First-principles data

[RPBE//rev-vdW-DF2] Al-covered Rh(100) surface (atomic Al adlayer), slab area 1.16 × 10⁻¹⁴ cm² per cell (remark: not checked against measurements): E_f per adsorbate at 12.0 nm⁻² (average, referenced to bulk Al) = -1.28 eV, E_f per adsorbate at 13.8 nm⁻² (average, referenced to bulk Al) = -1.18 eV
[r2SCAN+rVV10//rev-vdW-DF2] C-covered Ir(100) surface (atomic C adlayer), slab area 1.19 × 10⁻¹⁴ cm² per cell (remark: the surface itself rearranges; lies above a mixture of thinner and denser layers in rev-vdW-DF2; may be far too high, as forms that rebuild the surface were set aside): mean reaction energy per adsorbate for forming the adlayer from CH4(g) and H2(g), at 13.4 nm⁻² = 1.93 eV